r2SCAN meta-GGA run on O6PbSr2Zr (Pm) finished: average of the 5 shortest interatomic distances from the Pb site = 2.146 angstrom